Calculations on the W 4f level in D1a Ni$_4$W (reference: tungsten, in space group 229) with DFT (r2SCAN) yield a binding energy with respect to E$_F$ of 31.43 eV, a core-level ΔE$_b$ of 0.03 eV, an initial-state CLS of 0.20 eV and a screening contribution to ΔE$_B$ of -0.18 eV.
With DFT (r2SCAN), we obtain for the Hf 4f level in intermetallic ScHfCo$_2$Al$_4$ (Amm2) (reference: hafnium, in space group 194) a binding energy with respect to E$_F$ of 14.46 eV, a core-level ΔE$_b$ of 0.26 eV, an initial-state CLS of 0.18 eV and a screening contribution to ΔE$_B$ of 0.08 eV.
With DFT (r2SCAN), we obtain for the Ir 4f core level of Ir2B3 (P63/mmc) (reference: iridium, in space group 225) a binding energy with respect to E$_F$ of 61.33 eV, a core-level ΔE$_b$ of 0.53 eV, an initial-state CLS of 0.22 eV and a screening contribution to ΔE$_B$ of 0.31 eV.
With DFT (r2SCAN), we obtain for the Bi 4f level in bismuth titanium oxide BiTi$_8$O$_7$ (Cmmm) (reference: bismuth, in space group 166) a binding energy with respect to E$_F$ of 157.31 eV, a core-level ΔE$_b$ of 0.31 eV, an initial-state CLS of 0.47 eV and a screening contribution to ΔE$_B$ of -0.16 eV.
With DFT (r2SCAN), we obtain for the C 1s core level of Sc3SnC (Pm-3m) (reference: graphite, in space group 194) a binding energy with respect to E$_F$ of 281.71 eV, a core-level ΔE$_b$ of -2.69 eV, an initial-state CLS of -1.32 eV and a screening contribution to ΔE$_B$ of -1.37 eV.
Calculations on the Pd 3d level in L10 PdMn (reference: palladium, in space group 225) with DFT (r2SCAN) yield a binding energy with respect to E$_F$ of 336.97 eV, a core-level ΔE$_b$ of 1.89 eV, an initial-state CLS of 1.21 eV and a screening contribution to ΔE$_B$ of 0.68 eV.
With DFT (r2SCAN), we obtain for the C 1s core level of Cr23C6 (Fm-3m) (reference: graphite, in space group 194) a binding energy with respect to E$_F$ of 283.14 eV, a core-level ΔE$_b$ of -1.26 eV, an initial-state CLS of -0.03 eV and a screening contribution to ΔE$_B$ of -1.22 eV.
Calculations on the O 1s level in Ti$_8$ON$_7$ (Fm$\bar{3}$m) (reference: IrO2, in space group 136) with DFT (r2SCAN) yield a binding energy with respect to E$_F$ of 531.43 eV, a core-level ΔE$_b$ of 1.43 eV, an initial-state CLS of 0.83 eV and a screening contribution to ΔE$_B$ of 0.60 eV.
With DFT (r2SCAN), we obtain for the Sc 2p core level of ScCo12B6 (R-3m) (reference: scandium, in space group 194) a binding energy with respect to E$_F$ of 399.42 eV, a core-level ΔE$_b$ of 1.12 eV, an initial-state CLS of 1.15 eV and a screening contribution to ΔE$_B$ of -0.03 eV.
Calculations on the Pt 4f level in intermetallic Pt$_3$In$_7$ (Im$\bar{3}$m) (reference: platinum, in space group 225) with DFT (r2SCAN) yield a binding energy with respect to E$_F$ of 71.93 eV, a core-level ΔE$_b$ of 0.86 eV, an initial-state CLS of 0.12 eV and a screening contribution to ΔE$_B$ of 0.74 eV.
With DFT (r2SCAN), we obtain for the Ge 3d level in manganese iron germanide MnFeGe (P$\bar{3}$m1) (reference: germanium, in space group 227) a binding energy with respect to E$_F$ of 28.84 eV, a core-level ΔE$_b$ of -0.52 eV, an initial-state CLS of -0.16 eV and a screening contribution to ΔE$_B$ of -0.37 eV.